Calculated properties

r²SCAN+D3(BJ) gives an isolated sheet of γ-H4NBr (1-layer-thick film) an ionisation energy of 7.39 eV.